First-principles data

r²SCAN+rVV10 predicts that single Rh adatom on a free-standing pristine 1T-SnS2 monolayer (TS for passing through the sheet) has a normal distance to the central plane of the 2D layer of 0.21 angstrom, a Bader charge on the Rh atom of -0.21 e, a Hirshfeld magnetic moment of Rh of 0.40 μ_B, a M_tot of 1 μ_B, a shortest Rh–S interatomic distance of 2.12 angstrom and a shortest Rh–Sn interatomic distance of 2.42 angstrom.
ωB97M-V//ωB97X-D3(BJ) gives the gas-phase oxygen transfer RhCp + N2O → RhOCp + N2 a κ_Eckart at 100 °C for the highest TS on the triplet path of 1, a κ_Eckart at 200 °C for the highest TS on the triplet path of 1, a κ_Eckart at 300 °C for the highest TS on the triplet path of 1 and a κ_Eckart at 400 °C for the highest TS on the triplet path of 1.
hybrid DFT (HSE06) gives Cu on Ge's site in diamond-cubic Ge in Fd-3m (net spin 2 μB at charge -1 and 1 μB at charge -2) (remark: the spin is unsure; such values missed their lab check) a lattice relaxation energy in charge state -1, starting from the relaxed structure of charge state -2 of 0.04 eV, a Huang-Rhys parameter for charge state -1, from the relaxed geometry of charge state -2 of 6.3, an effective mode energy in charge state -1, one-dimensional -1/-2 configuration coordinate of 6 meV, a lattice relaxation energy in charge state -2, starting from the relaxed structure of charge state -1 of 0.06 eV, a Huang-Rhys parameter for charge state -2, from the relaxed geometry of charge state -1 of 5.8 and an effective mode energy in charge state -2, one-dimensional -1/-2 configuration coordinate of 11 meV.
HISS predicts that fluorine substituting for oxygen in amorphous indium gallium zinc oxide (In:Ga:Zn = 1:2:1) (O position, pre-defect bond distances (Å): 1.88 (Ga), 2.03 (Zn), 2.12 (Zn), 2.32 (In), E_C − E_F = 0, ref. ½F2 and ½O2) (remark: a learned potential made the glass; not checked against measurements; one site in one model; includes a lasting rearrangement of the glass) has a formation energy in charge state +1 of -0.45 eV and a formation energy in charge state -1 of -0.05 eV.
HSE06 ΔSCF gives an O atom (bonded to 1 H at 0.96 Å, 1 Si at 1.71 Å and 1 Hf at 2.24 Å; bonded to the added H; 1.8 Å into the amorphous SiO2 from the interface) at interstitial H (charge +1; 2.3 Å into the amorphous SiO2 from the interface) in a stack of amorphous HfO2 on amorphous SiO2 (remark: atoms' shifts narrowly missed their lab check; one small model of the interface; includes a wider rearrangement of the stack; atoms move off their sites) an O 1s CLS vs. the same atom with the defect absent of 1.43 eV.
HSE06 + Boltzmann transport with a constant relaxation time predicts that Ta2CrB2 in P4/mbm (r2SCAN structure) (remark: the same calculation in r2SCAN missed its lab check on Hall coefficients for a constant mean free path; a component's sign depends on the scattering that is assumed) has an ordinary R_H (B ∥ a, B → 0, 295 K) of -21.8 ×10⁻¹⁰ m³/C, an ordinary weak-field Hall coefficient at 295 K with the field along the c axis (negative for electron-like carriers) of -23.6 ×10⁻¹⁰ m³/C and a directionally averaged low-field Hall coefficient R_0 at T = 295 K of -22.4 ×10⁻¹⁰ m³/C.
ωB97M-V//ωB97X-D3(BJ) gives the gas-phase dissociation SnCl3(NiPr2)⁺ → SnCl3 + NiPr2⁺ (rearranged) (remark: not checked against measurements; the ion is at best metastable) a dissociation energy D_0 of -0.32 eV.
HSE06 on r²SCAN geometries gives interstitial B at the 90° Shockley partial in Si in Fd-3m (Burgers vector 1/6⟨112⟩, line along ⟨110⟩, glide plane (111), core structure: glide set, with the single-period reconstruction, one defect per 15.4 Å of line) (remark: the same calculation in r2SCAN missed its lab check) a defect–dislocation binding energy at E_F = E_V + 0.1 eV, positive for attraction of 1.61 eV and a defect–dislocation binding energy at E_F = E_V + 0.98 eV, positive for attraction of 2.59 eV.
DD-PBE0 predicts that interstitial H in amorphous In-Ga-Zn oxide (In:Ga:Zn = 2:1:3) (mean over samples) (remark: a learned potential made the glass; not checked against measurements; some of its traps are shallow in r2SCAN, and may ionise in a larger cell) has a (+1/-1) charge transition level below the conduction band minimum, between the most stable site of each charge state of -0.38 eV.
DFT (r2SCAN) predicts that Mo in Im-3m (relaxed [111] tensile loading at a fixed hydrostatic pressure of −2 GPa, stress and strain measured from equilibrium at that pressure) has a minimum acoustic wave modulus ρv_min² (15% strain in tension) of 63.1 GPa and a minimum acoustic wave modulus ρv_min² (20% strain in tension) of 44.2 GPa.
DFT (r2SCAN) predicts that a Zn atom (with a share of the trapped electrons; neighbours O at 2.02, 2.04 and 2.11 Å; nearest metal In at 2.65 Å; 3.28 Å from the defect) at interstitial H (charge -1; as a hydroxyl; nearest metals In at 2.5 Å, Zn at 2.6 Å, In at 2.7 Å, In at 2.9 Å and In at 2.9 Å) in amorphous In-Zn mixed oxide with a molar In-to-Zn ratio of 2:1 (remark: not checked against measurements; a learned potential made the glass; it may ionize in a larger cell; metals trap two of the electrons, and in HSE06 such forms are almost never as stable as charge +1; includes a lasting rearrangement of the glass; without the cell's charged background, about 0.2 eV higher per unit of positive charge; with the core hole its sign may differ) has an initial-state Zn 1s core-level binding energy shift relative to the Zn average in the defect-free film of 0.84 eV and a Zn 1s BE shift (initial state only, same atom, defective minus pristine) of 0.72 eV.
TASK gives a Si dangling bond (backed by three O) near the interface of SiO2 on Si(001) under 1.5% biaxial compression (depth in a-SiO2 = 3.3 Å, relative to interface 2) (remark: one site in one model; the same calculation in HSE06 missed its lab check) an effective correlation energy U_eff at charge state 0 of 1.81 eV.